| Crystal | System | Method | Voronoi atomic spin population ρ [electrons] |
|---|---|---|---|
| cubic yttrium oxide | complex of a calcium substitutional on yttrium and a fluorine substitutional on oxygen, charge +1, spin 1/2, on the Y site with 6 O at a mean 2.28 Å, about C1 symmetry, nucleus: Y with 6 O at 2.22 to 2.31 Å, 2.31 Å from the atom with the most spin | r2SCAN on HSE06 geometries | -0.011 |